Simulation summary

With B3LYP-D4/C-PCM, we obtain for aqueous SiH2F-SiH3 (before any attack on the bond shown by the dash) a d(Si–Si) for the bond to the leaving group of 2.348 Å.
With transition-state theory on optB88-vdW//r2SCAN+rVV10, we obtain for dichlorobis(cyclopentadienyl)hafnium adsorbed on a full inhibitor layer of butanethiol (bound by BuSH → C4H9S* + ½ H2; 5.7 per nm²), less one molecule per cell, on clean Ru(0001) (1.57 nm² surface unit cell, gas-phase pressure of 10 Pa) (remark: not checked against measurements; with estimated vibrations) a log10 θeq of the intact molecule at 250 °C, neglecting reactions of -6.8.
Calculations on *SiBr2I2 → *SiBrI2 + *Br on TaSi2(10-12) (Si-terminated) with RPBE//rev-vdW-DF2 (remark: the path may rise further; only an estimate, as no saddle converged; further bonds break past the saddle) yield a transition-state level on the energy profile, with the gas-phase reactant as zero of 0.68 eV.
With r2SCAN+rVV10, we obtain for methoxo(methyl)bis(methylcyclopentadienyl)hafnium adsorbed on bare a-Al2O3 (in-plane cell area 1.11 nm²) (remark: one patch of a glass that a learned potential made; the adsorbed molecule has a nearly broken bond) a molecular adsorption energy (negative if bound) of -2.82 eV.